polar Pca2_1 Hf0.5Zr0.5O2(001) slab between the (110) faces of two molybdenum electrodes shorted together, 8 cation planes thick, ordered alloy, bcc Mo strained to fit the film, abrupt single-domain model, polarization counted from cubic fluorite, with 1/2 O removed and 1/2 F added for each outermost cation at its top interface, polarized away from the top interface, planes counted from the interface that the polarization points away from by r2SCAN+rVV10 (remark: not checked against measurements) -> mean cation Bader charge in cation plane 7 2.66 e, mean cation Bader charge in cation plane 8 2.26 e